1. tetragonal Zr2OsIrSb2 (P-4m2, no. 115): r2SCAN formation energy -0.79 eV/atom
2. RbRhS2 (R-3m): r2SCAN+rVV10 net magnetic moment 0.00 μB/atom
3. hexagonal Mn3Fe2Ge3 (P63/mcm, no. 193), (10-10)-oriented surface: r2SCAN surface energy 1.31 J/m2
4. trigonal RbSiF5 (P-3m1, no. 164), (0001)-oriented surface: r2SCAN+rVV10 surface energy 0.10 J/m2
5. tetragonal AlSiAsO6 (P42nm, no. 102): DD-r2SCANH with spin-orbit coupling excess of the least direct gap over the band gap by DD-r2SCANH 0.00 eV
6. orthorhombic Mn4Fe10Si4Bi5 (Cmmm, no. 65), face: (1 1 1): a learned potential, on slabs that it relaxed and DFT didn't mean surface energy of the equilibrium shape, from slabs that a learned potential relaxed and DFT didn't 0.91 J/m², share of the equilibrium shape on its main form of face, from slabs that a learned potential relaxed and DFT didn't 34 %, flatness of the equilibrium shape, from slabs that a learned potential relaxed and DFT didn't 1.1, elongation of the equilibrium shape, from slabs that a learned potential relaxed and DFT didn't 1.38, sphericity of the equilibrium shape, from slabs that a learned potential relaxed and DFT didn't 0.89, share of the equilibrium shape on {111}, from slabs that a learned potential relaxed and DFT didn't 9 %
7. cubic Sc3WRu4 (Im-3m, no. 229): r2SCAN calculated band gap 0.00 eV
8. CoMn3MoN5 (P63mc), neutral N vacancy, N-rich: r2SCAN formation energy 0.42 eV
9. orthorhombic TiO2 (Pnnm, no. 58): r2SCAN formation energy -3.23 eV/atom; vs experimental value: TiO2 (phase not stated): formation enthalpy = -939.7 kJ/mol, or -3.246 eV/atom (298.15 K)
10. orthorhombic Ca7Cu8NiO16 (Amm2, no. 38): r2SCAN+U net magnetic moment 0.00 μB/atom
11. orthorhombic CuAl2PN4 (Pmc21, no. 26), (100)-oriented surface: r2SCAN surface energy 2.21 J/m2
12. orthorhombic NaInSnO4 (Pmc21, no. 26), elements: metals: r2SCAN energy of the cheapest swap of two unlike atoms 0.08 eV